DFT results

[r2SCAN+rVV10] Fm-3m Ag(110) on F-43m GaSb(110), fit 4: closest atomic contact across the interface = 2.51 angstrom, interface dipole potential = -0.247 eV
[r2SCAN+rVV10] Rh2P(111) [Fm-3m] deposited on GdNbO4(22-1) [C2/c]: closest atomic contact across the interface = 2.17 angstrom, interface dipole potential = 0.476 eV
[r2SCAN+rVV10] Al(100) [Fm-3m] deposited on PbBi2S4(001) [Pnma]: closest atomic contact across the interface = 2.34 angstrom, interface dipole potential = -0.370 eV
[r2SCAN+rVV10] P63/mmc Tb(0001) on P63mc AlN(10-10), fit 3: closest atomic contact across the interface = 2.44 angstrom, interface dipole potential = -0.0990 eV
[r2SCAN+rVV10] TaIr3(111) [Pm-3m] deposited on K2Pt(111) [Fm-3m]: closest atomic contact across the interface = 2.58 angstrom, interface dipole potential = 4.13 eV
[r2SCAN+rVV10] Mo(110) [Im-3m] deposited on BiPO4(10-10) [P3121]: closest atomic contact across the interface = 2.09 angstrom
[r2SCAN+rVV10] Ge(100) [Fd-3m] deposited on Si(100) [Fd-3m], fit 2: closest atomic contact across the interface = 2.38 angstrom, interface dipole potential = -0.189 eV
[r2SCAN+rVV10] Pb(100) [Fm-3m] deposited on ZnS(100) [F-43m]: closest atomic contact across the interface = 2.81 angstrom, interface dipole potential = -0.859 eV
[r2SCAN+rVV10] ScAl3(100) [Pm-3m] deposited on ZrO2(111) [P21/c]: closest atomic contact across the interface = 1.94 angstrom, interface dipole potential = 0.0713 eV
[r2SCAN+rVV10] GaSb(100) [F-43m] deposited on Sr2In2O5(100) [Ima2]: closest atomic contact across the interface = 1.81 angstrom, interface dipole potential = 0.370 eV
[r2SCAN+rVV10] Zr2InN(0001) [P63/mmc] deposited on LaNi2(111) [Fd-3m]: closest atomic contact across the interface = 2.65 angstrom, work function difference (Zr2InN minus LaNi2) = 1.27 eV
[r2SCAN+rVV10] NbN(100) [Fm-3m] deposited on Ga2Se3(010) [Cc]: closest atomic contact across the interface = 2.68 angstrom, interface dipole potential = -1.73 eV
[r2SCAN+rVV10] NbSb2(20-1) [C2/m] deposited on YAlO3(001) [Pnma]: closest atomic contact across the interface = 2.15 angstrom, interface dipole potential = 1.16 eV
[r2SCAN+rVV10] ErSb(100) [Fm-3m] deposited on CuGaTe2(110) [I-42d]: closest atomic contact across the interface = 2.62 angstrom, interface dipole potential = -0.493 eV
[r2SCAN+rVV10] Ag(111) [Fm-3m] deposited on TiO2(101) [I41/amd]: closest atomic contact across the interface = 2.29 angstrom, interface dipole potential = -0.530 eV
[r2SCAN+rVV10] P-6m2 GaSe(0001) on Fd-3m Si(111), fit 2: closest atomic contact across the interface = 2.72 angstrom